formula	functional	remark	core-level Sn 3d5/2 binding energy (interior line, about 7 Å deep, from the vacuum level, calibrated to one measured line) [eV]
fluorinated rutile SnO2(110), with 4.7 terminal F and 4.7 bridging F per nm²	r2SCAN ΔSCF on r2SCAN+rVV10 geometries	its lab check passed, but had no case like this; its calibration, in a metal, may not carry over	494.68